Calculated properties

## low-cristobalite SiO₂(101) (single-silanol coverage: 4.9 nm⁻²), band of the antisymmetric C-H stretch of CH3 bonded to N (the higher in wavenumber of 2 such; 4 modes per cell) at the reacting site after the step O-SiMe3* + SiH(NMe2)3 → O-SiH(NMe2)2* + SiMe3(NMe2) (earlier: SiMe3(NMe2) binds at O-H and loses NMe2 as HNMe2), 1.6 nm² cell
rev-vdW-DF2 results
remark: not checked against measurements; the product may have lower forms
infrared intensity (per cell, field normal to the surface): 5.7 km/mol

## Si₀.₅Ge₀.₅(100) with OH at each dimer's Si site and H at its Ge site, arranged on alternate sides of the dimer row, band of the antisymmetric Si-O stretch of O bonded to two Si (one mode per cell) at the reacting site after the step O-H* + SiMe3(NMe2) → O-SiMe3* + HNMe2, 1.2 nm² cell
rev-vdW-DF2 results
remark: not checked against measurements; one random arrangement of the alloy; the product may have lower forms
infrared intensity (per cell, field normal to the surface): 190 km/mol

## otherwise H-terminated Si(110), band of the bend of SiH bonded to three Si (4 modes per cell) at the reacting site after the step SiH3Cl(g) → SiH3* + Cl* (at two bonded surface atoms (bare Si and bare Si)), 1.3 nm² cell
PBEsol results
remark: not checked against measurements; the product may have lower forms
infrared intensity (per cell, field normal to the surface): 1.6 km/mol

## Ru(0001) (clean), band of the Zn-C stretch of CH2 bonded to C and Zn (one mode per cell) at the reacting site before the step ZnEt* → Zn* + Et* (earlier: ZnEt2 dissociates at its bond to Et), 1.0 nm² cell
PBEsol results
remark: not checked against measurements
infrared intensity (per cell, field normal to the surface): 4.2 km/mol

## bare Ir(111), band of the skeletal bend at CH bonded to two C and Ru (the lower in wavenumber of 2 such; 3 modes per cell) at the reacting site after the step Ru(EtCp)2 → C14H17Ru* + H* (Ru(EtCp)2 dissociates at a C-H bond of an ethyl's CH3), 1.0 nm² cell
PBEsol results
remark: not checked against measurements; the product may have lower forms
infrared intensity (per cell, field normal to the surface): 12 km/mol

## AlN(101̄0) surface with each top-layer Al capped by one OH and each top-layer N by one H, band of the bend of OH bonded to Al and Hf (the lower in wavenumber of 2 such; one mode per cell) at the reacting site after the step O-H* + HfCl4 → O-HfCl3* + HCl, 0.9 nm² cell
r2SCAN+rVV10 results
remark: not checked against measurements; the product may have lower forms; less sure, as it couples to atoms that were held
infrared intensity (per cell, field normal to the surface): 0.0 km/mol

## amorphous HfO2 with 6.7 OH per nm², band of the O-H stretch of hydrogen-bonded OH bonded to two Hf (one mode per cell) at the reacting site before the step O-H* + MoO2Cl2 → O-MoO2Cl* + HCl, 1.2 nm² cell
rev-vdW-DF2 results
remark: not checked against measurements; one small patch, and a learned potential made the glass
infrared intensity (per cell, field normal to the surface): 8.6 km/mol

## H₂S/zb-ZnS(110) (one molecule per top-layer Zn, 1/3 dissociated into SH and H), band of the S-H stretch of SH bonded to Hf and Zn (2 modes per cell) at the reacting site after the step S-H* + HfCl4 → S-HfCl3* + HCl, 1.2 nm² cell
PBEsol results
remark: not checked against measurements; the product may have lower forms
infrared intensity (per cell, field normal to the surface): 1.3 km/mol

## β-Si₃N₄(0001) with surface densities of 6.0 nm⁻² for NH₂ and 6.0 nm⁻² for NH, band of the bend of NH bonded to two Si (the 3rd highest in wavenumber of 3 such; one mode per cell) at the reacting site after the step N-HfCl3* + NH3 → N-HfCl2(NH2)* + HCl (earlier: HfCl4 binds at N-H and loses Cl as HCl), 1.5 nm² cell
r2SCAN+rVV10 results
remark: not checked against measurements; the product may have lower forms; less sure, as it couples to atoms that were held
infrared intensity (per cell, field normal to the surface): 5.1 km/mol

## bare InP(110), band of the symmetric N-C stretch of CH3 bonded to N (one mode per cell) at the reacting site after the step SiMe3(NMe2) → SiMe3* + NMe2*, 1.5 nm² cell
rev-vdW-DF2 results
remark: not checked against measurements; the product may have lower forms
infrared intensity (per cell, field normal to the surface): 14 km/mol

## TiN(111) with 1 ML O in the next-layer N positions and H on one third of the O, band of the rock of CH3 bonded to Si (the highest in wavenumber of 3 such; 3 modes per cell) at the reacting site after the step O-H* + SiMe3(NMe2) → O-SiMe3* + HNMe2, 0.9 nm² cell
rev-vdW-DF2 results
remark: not checked against measurements; an idealized termination; the product may have lower forms
infrared intensity (per cell, field normal to the surface): 75 km/mol

## Mo(110) (clean), band of the bend of CH bonded to two C and two Mo (mixed with the bend of CH bonded to two C and Mo; C-C stretch of CH bonded to two C and Mo; the 4th highest in wavenumber of 7 such; 2 modes per cell) at the reacting site after the step RuCp2 → Ru(C5H5)* + C5H5*, 1.1 nm² cell
PBEsol results
remark: not checked against measurements; the product may have lower forms
infrared intensity (per cell, field normal to the surface): 0.9 km/mol

## Al(111) (clean), band of the symmetric N-C stretch of CH3 bonded to N (one mode per cell) at the reacting site after the step SiMe3* → SiMe2* + Me* (earlier: SiMe3(NMe2) dissociates at its bond to NMe2), 1.1 nm² cell
PBEsol results
remark: not checked against measurements; the product may have lower forms
infrared intensity (per cell, field normal to the surface): 11 km/mol

## H-covered (2×2)-In₀.₅Ga₀.₅P(001), band of the symmetric P-H stretch of PH2 bonded to P (one mode per cell) at the reacting site after the step PH3(g) + H* → PH2* + H2(g) (at a surface P atom; with one H on each dimer), 1.3 nm² cell
PBEsol results
remark: not checked against measurements; the product may have lower forms
infrared intensity (per cell, field normal to the surface): 5.9 km/mol

## amorphous Al2O3 with 7.2 OH per nm², band of the O-H stretch of hydrogen-bonded OH bonded to two Al (the lower in wavenumber of 2 such; one mode per cell) at the reacting site before the step O-H* + HfCl4 → O-HfCl3* + HCl, 1.1 nm² cell
r2SCAN+rVV10 results
remark: not checked against measurements; one small patch, and a learned potential made the glass; other bonds also changed, which the equation doesn't show
infrared intensity (per cell, field normal to the surface): 51 km/mol

## Ta(110) (clean), band of the bend of CH bonded to two C and two Ta (mixed with the C-C stretch of CH bonded to two C and two Ta; the 7th highest in wavenumber of 9 such; one mode per cell) at the reacting site after the step RuCp2 → Ru(C5H5)* + C5H5*, 1.2 nm² cell
r2SCAN+rVV10 results
remark: not checked against measurements; the product may have lower forms
infrared intensity (per cell, field normal to the surface): 0.4 km/mol